First-principles data

the gas-phase dissociative ionization e⁻ + InH(NEt2) → In(NEt2)⁺ + H + 2 e⁻ was studied in PBE0-D3(BJ)//ωB97X-D3(BJ) (remark: not checked against measurements), where its thermochemical threshold energy at 0 K equals 7.64 eV.
Within PBE0-D3(BJ)//ωB97X-D3(BJ), the gas-phase dissociative electron attachment e⁻ + MoCl(NMe2) → Mo(NMe2)⁻ + Cl (remark: not checked against measurements) is found to have a thermochemical threshold energy at 0 K of 4.15 eV.
the gas-phase dissociative ionization e⁻ + Ge(allyl)Me3 → Ge(allyl)Me2⁺ + CH3 + 2 e⁻ was studied in B2GP-PLYP-D3(BJ)//ωB97X-D3(BJ) (remark: not checked against measurements), where its thermochemical threshold energy at 0 K equals 9.40 eV.
Within PBE0-D3(BJ)//ωB97X-D3(BJ), the gas-phase dissociative electron attachment e⁻ + Si(vinyl)Cl3 → Si(vinyl)Cl2 + Cl⁻ (remark: not checked against measurements) is found to have a thermochemical threshold energy at 0 K of 1.10 eV.
Within r2SCAN-D4//ωB97X-D3(BJ), the gas-phase dissociative electron attachment e⁻ + RuO2(OH) → RuO2⁻ + OH (remark: not checked against measurements) is found to have a thermochemical threshold energy at 0 K of 1.40 eV.
the gas-phase dissociative electron attachment e⁻ + GaMe2(AsH3) → GaMe(AsH3) + CH3⁻ was studied in B2GP-PLYP-D3(BJ)//ωB97X-D3(BJ) (remark: not checked against measurements), where its thermochemical threshold energy at 0 K equals 1.54 eV.
the Cl⁻ + Al(CF3)⁺ ion-pair channel of gas-phase Al(CF3)Cl under electron impact was studied in r2SCAN-D4//ωB97X-D3(BJ) (remark: not checked against measurements), where its thermochemical threshold energy at 0 K equals 8.60 eV.
Within ωB97M-V//ωB97X-D3(BJ), the H⁻ + Se(NH2)⁺ ion-pair channel of gas-phase SeH(NH2) under electron impact (remark: not checked against measurements; spin-contaminated) is found to have a thermochemical threshold energy at 0 K of 10.54 eV.
the gas-phase ion-pair formation e⁻ + ZrCl2(NMe2) → ZrCl(NMe2)⁺ + Cl⁻ + e⁻ was studied in PBE0-D3(BJ)//ωB97X-D3(BJ) (remark: not checked against measurements), where its thermochemical threshold energy at 0 K equals 8.04 eV.
Within r2SCAN-D4//ωB97X-D3(BJ), dissociative ionization of gaseous SnFI into SnF + I⁺ + 2 e⁻ by electron impact (remark: not checked against measurements) is found to have a thermochemical threshold energy at 0 K of 13.24 eV.
the gas-phase dissociative electron attachment e⁻ + MeNHNH2 → NH2NHCH2⁻ (as loosely held pieces) + H (parent molecule: methylhydrazine) was studied in CCSD(T)//ωB97X-D3(BJ) (remark: not checked against measurements), where its thermochemical threshold energy at 0 K equals 2.41 eV.
Within B2GP-PLYP-D3(BJ)//ωB97X-D3(BJ), the reaction SbH2(NH2)(g) + e⁻ → SbH2⁺(g) + NH2(g) + 2e⁻ (remark: not checked against measurements) is found to have a thermochemical threshold energy at 0 K of 11.12 eV.
dissociative electron capture by gaseous AlCl(PH3) to form the AlCl⁻ anion and neutral PH3 was studied in B2GP-PLYP-D3(BJ)//ωB97X-D3(BJ) (remark: not checked against measurements), where its thermochemical threshold energy at 0 K equals 0.03 eV.
the gas-phase electron-impact dissociative ionization TaH + e⁻ → Ta⁺ + H + 2e⁻ was studied in CCSD(T)//ωB97X-D3(BJ) (remark: not checked against measurements; includes a large, rough spin-orbit shift; a ground state's spin is unsure; an atom's spin-orbit lowering may be too small), where its thermochemical threshold energy at 0 K equals 9.99 eV.
the gas-phase dissociative electron attachment e⁻ + GaH2(OEt) → GaH(OEt) + H⁻ was studied in r2SCAN-D4//ωB97X-D3(BJ) (remark: not checked against measurements), where its thermochemical threshold energy at 0 K equals 2.56 eV.
the gas-phase dissociative electron attachment e⁻ + c-C3H6 → C3H5 (SMILES [CH]1CC1) + H⁻ (parent molecule: cyclopropane) was studied in PBE0-D3(BJ)//ωB97X-D3(BJ) (remark: not checked against measurements), where its thermochemical threshold energy at 0 K equals 3.86 eV.
the gas-phase dissociative ionization e⁻ + InEtCl → InEt⁺ + Cl + 2 e⁻ was studied in ωB97M-V//ωB97X-D3(BJ) (remark: not checked against measurements), where its thermochemical threshold energy at 0 K equals 9.86 eV.
the gas-phase dissociative ionization e⁻ + InCl2(NH3) → InCl2 + NH3⁺ + 2 e⁻ was studied in PBE0-D3(BJ)//ωB97X-D3(BJ) (remark: not checked against measurements), where its thermochemical threshold energy at 0 K equals 10.89 eV.
the gas-phase dissociative ionization e⁻ + PH2(OiPr) → PH(OiPr)⁺ + H + 2 e⁻ was studied in ωB97M-V//ωB97X-D3(BJ) (remark: not checked against measurements), where its thermochemical threshold energy at 0 K equals 10.74 eV.
the reaction Ru(CO)2(g) + e⁻ → Ru(CO)⁺(g) + CO(g) + 2e⁻ was studied in PBE0-D3(BJ)//ωB97X-D3(BJ) (remark: not checked against measurements), where its thermochemical threshold energy at 0 K equals 9.44 eV.
the gas-phase dissociative ionization e⁻ + ZnMe(vinyl) → ZnMe + C2H3⁺ + 2 e⁻ was studied in r2SCAN-D4//ωB97X-D3(BJ) (remark: not checked against measurements), where its thermochemical threshold energy at 0 K equals 12.00 eV.
Within r2SCAN-D4//ωB97X-D3(BJ), dissociative electron capture by gaseous SiCl2(OH) to form the SiCl2⁻ anion and neutral OH (remark: not checked against measurements) is found to have a thermochemical threshold energy at 0 K of 2.40 eV.
Within B2GP-PLYP-D3(BJ)//ωB97X-D3(BJ), dissociative ionization of gaseous SiCl(NH2)2 into Si(NH2)2 + Cl⁺ + 2 e⁻ by electron impact (remark: not checked against measurements) is found to have a thermochemical threshold energy at 0 K of 15.63 eV.
the gas-phase ion-pair formation e⁻ + AlPhCl2 → AlCl2⁻ + Ph⁺ + e⁻ was studied in ωB97M-V//ωB97X-D3(BJ) (remark: not checked against measurements), where its thermochemical threshold energy at 0 K equals 9.77 eV.